Simulation summary

Within HSE06, rhombohedral Ba₂AgO₂Br (No. 166) is found to have a calculated lowest direct bandgap of 4.00 eV.
Within r²SCAN, hexagonal ScAuSi (No. 187) is found to have a total magnetic moment per atom of 0.00 μB/atom.
Within r²SCAN, cubic Ca₁₅PdS₁₆ (No. 229) is found to have a formation energy from the elements of -2.28 eV per atom.
Within r²SCANh, YGa15N16 (P3m1) (no spin) is found to have a volumetric mass density of 6.04 g/cc.
Within r²SCAN+rVV10, the (111) surface of ZrAu2Zn (Fm-3m) is found to have a surface formation energy of 1.62 J/m^2.
Within r²SCAN+rVV10, cubic HfAu₂Zn (No. 225) is found to have a bulk modulus of 161 GPa.
Within HSE06, monoclinic Na₇Lu₈CuS₁₆ (No. 8) is found to have a calculated energy gap of 2.96 eV.
Within r²SCAN, L21 ScAu₂In is found to have a bulk modulus of 117 GPa.
Within r²SCAN+rVV10, AlB2-type tantalum diboride is found to have a total magnetic moment per atom of 0.00 μB/atom.
cubic Ga₂₇As₂₆Te (No. 216) was studied in r²SCAN, where its bulk modulus equals 65 GPa.
a (100)-oriented face-centered cubic nickel surface was studied in r²SCAN+rVV10, where its E_vac − E_F equals 5.06 eV. Experimentally, the (100) surface of Ni (Fm-3m) has a work function of 4.9 eV ((100) face).
tetragonal LaMg₂Ge₂ (No. 123) was studied in r²SCAN, where its formation energy from the elements equals -0.63 eV per atom.
The (001) surface of W2B (I4/mcm) was studied in r²SCAN+rVV10, where its surface formation energy equals 3.60 J/m^2.
a (010)-oriented orthorhombic Sc₂Au surface (No. 62) was studied in LDA, where its E_vac − E_F equals 3.84 eV.
Within PBEsol, Ga27BiAs26 (F-43m) is found to have a formation energy from the elements of -0.29 eV per atom.
The (110) surface of Zn16S15F (I-43m) was studied in r²SCAN, where its surface formation energy equals 0.49 J/m^2.